Calculated properties

Formula & Case & Theory & Remark & Lower bound on log10 of the ratio of the uptake rate on H-terminated SiGe to that on SiO$_2$ at 150 °C & Lower bound on log10 of the ratio of the uptake rate on H-terminated SiGe to that on SiO$_2$ at 250 °C & Lower bound on log10 of the ratio of the uptake rate on H-terminated SiGe to that on SiO$_2$ at 350 °C & log10 uptake rate ratio (H-terminated SiGe over SiO$_2$, 150 °C, upper bound) & log10 uptake rate ratio (H-terminated SiGe over SiO$_2$, 250 °C, upper bound) & log10 uptake rate ratio (H-terminated SiGe over SiO$_2$, 350 °C, upper bound) \\
\hline
Si0.5Ge0.5(100)-(2×1), with one H on each dimer atom versus amorphous SiO2 with 4.1 OH per nm² & initial uptake of HfCl4 with no inhibitor, precursor at 10 Pa & transition-state theory on r2SCAN+rVV10 (no better than guessing on published processes) & this method missed its lab check on sticking probabilities; first steps on ideal surfaces, not a film's selectivity; one patch of a glass that a learned potential made; the limits are for a further step that takes 1 s or no time; the slab has a lower form; this approach missed its lab check on selectivity & -15.5 & -13.2 & -11.5 & -12.9 & -11.3 & -10.1 \\